We ran r2SCAN+rVV10 on AlZnAsSe (R3m, rhombohedral) and found that its D_calc is 4.53 g/cm3, its formation energy with respect to competing phases is 1 meV/atom and its cohesive energy per atom is 3.51 eV per atom.

When V₂P₄S₁₃ (P1̄, triclinic) is calculated with r2SCAN+rVV10, the G-modulus is 10 GPa and the Young's modulus (Y) is 25 GPa.

When Sn₂Zn₂SbAs₃ (C2, monoclinic) is calculated with r2SCAN+rVV10, the incompressibility is 60 GPa.

When a Beᵢ center in orthorhombic perovskite calcium zirconium oxide is calculated with r2SCAN, against HSE06's band edges, the deepest defect energy level (above the VBM or below the CBM, whichever is closer) is 0.35 eV.

When antifluorite lithium selenide is calculated with r2SCAN, the magnetic moment per atom is 0.00 μB/atom.

When the (001) surface of ZrTa2N (P4/nmm) (slab: large) is calculated with r2SCAN, the DFT-r2SCAN CO adsorption energy is -0.995 eV.

We ran r2SCAN on the Pt₃Ge (101̄) surface (C2/m, monoclinic) and found that its γ_surf is 1.50 J/m2.

When Li4Ge5O12 (P-1) is calculated with HSE06, the theoretical minimum direct energy gap is 5.11 eV and the theoretical Eg^SOC is 5.08 eV.

We ran r2SCAN+rVV10 on the (001) surface of Y7In3N2 (I4/mmm) and found that its γ_surf is 0.80 J/m2.

When the Ga₂₄GeSi₅O₄₈ (101) surface (P2/m, monoclinic) is calculated with r2SCAN, the γ_surf is 0.96 J/m2.

When GeSi₇O₁₆ (P3₁21, trigonal) is calculated with HSE06, the volume per atom is 13.2 Å^3/atom.

When MnCo₂Ge (Cmcm, orthorhombic) is calculated with r2SCAN, the incompressibility is 195 GPa.

When a Liᵢ center in Sn₃GeO₈ (Immm, orthorhombic) is calculated with a hydrogen-like model (on r2SCAN's band mass) (remark: a hydrogen-like estimate), the donor level below the CBM is 0.02 eV and the deepest defect energy level (above the VBM or below the CBM, whichever is closer) is 0.02 eV.

We ran r2SCAN on the Mo₁₃O₃₃ (101) surface (C2, monoclinic) and found that its work function is 4.62 eV.

When GaSe₂ (P1̄, triclinic) is calculated with HSE06, the theoretical minimum direct energy gap is 1.36 eV.

When a Zn(In) center in indium titanate (Pnma, orthorhombic) is calculated with the study of a defect (r2SCAN, against HSE06's band edges), the defect formation enthalpy at mid-gap EF under the growth conditions most favourable to the defect is 1.46 eV.

We ran r2SCAN+rVV10 on Ni₅Ta (Cmmm, orthorhombic) and found that its incompressibility is 242 GPa.

When CdHgPCl (Pmma, orthorhombic) is calculated with r2SCAN+rVV10, the magnetic moment per atom is 0.00 μB/atom.

We ran r2SCAN+U, scaled to measurement on SrZnF4 (I41/a) and found that its Mn²⁺ emission energy (r2SCAN+U) is 2.14 eV.

When ZnTmCsTe₃ (Cmcm, orthorhombic) is calculated with r2SCAN+rVV10, the D_calc is 5.95 g/cm3 and the formation energy with respect to competing phases is -26 meV/atom. Measurements on it find a density of 5.955 g/cm³ (orthorhombic, 153 K, calculated from X-ray cell).

When Mo₂PrKO₈ (C2/c, monoclinic) is calculated with r2SCAN (remark: 4f moments left out), the magnetic moment per atom is 0.00 μB/atom.

When AlCo₄Fe (P3m1, trigonal) is calculated with r2SCAN, the volume per atom is 11.4 Å^3/atom.

We ran r2SCAN+rVV10 on the (110) surface of InAs2Te (P4/mmm) (remark: perhaps lowered by a distortion) and found that its γ_surf is 0.20 J/m2.

We ran r2SCAN on the Hf₂K₂O₅ (011) surface (Pnna, orthorhombic) and found that its ionisation energy is 3.36 eV.